First-principles data

rev-vdW-DF2 gives CoCp2 adsorbed on bare Rh(111) (coverage 1.01 per nm², intact) (remark: the clean slab may have lower forms) a minimum C-Rh distance between adsorbate C and surface Rh of 2.25 Å.